Computed values

With LDA, we obtain for RbTlInNbTe4 [I222, no. 23] (remark: doubtful: it includes the strain energy of another functional's geometry) an E_form of -0.34 eV atom⁻¹.

With PET-OMat-S (machine-learned potential), we obtain for Cu2Sn [Fd-3m, no. 227] an E_form of 0.05 eV atom⁻¹.

With SCAN, we obtain for NaSrP [F-43m] an E_form of -0.96 eV atom⁻¹.

With LDA, we obtain for Hf3Ga5 [Pmmm, no. 47] an E_form of -0.51 eV atom⁻¹.

Calculations on Mg3ZnSe4 [P-43m, no. 215] with AM05 yield an E_form of -1.05 eV atom⁻¹.

Calculations on Sr2CaSnTeSe3 [Pm] with rSCAN (remark: doubtful: it includes the strain energy of another functional's geometry) yield an E_form of -1.72 eV atom⁻¹.

Calculations on TaNb3C4 [I4/mmm, no. 139] with WC (remark: doubtful: it includes the strain energy of another functional's geometry) yield an E_form of -0.66 eV atom⁻¹.

Calculations on WMo3S4Se2Te2 [P3m1, no. 156] with HSE06+D3(BJ) yield an E_form of -0.75 eV atom⁻¹.

Calculations on AgCu [I41/amd] with PBEsol yield an E_form of 0.11 eV atom⁻¹.

Calculations on TaNb3PN3 [Cm, no. 8] with r2SCAN+SOC (remark: doubtful: it includes the strain energy of another functional's geometry) yield an E_form of -1.05 eV atom⁻¹.

Calculations on Sr2ZnSi3 [Cm, no. 8] with LDA (remark: doubtful: it includes the strain energy of another functional's geometry) yield an E_form of -0.37 eV atom⁻¹.

With PBEsol, we obtain for Li2ZnGeS4 [I-42m, no. 121] an E_form of -0.90 eV atom⁻¹.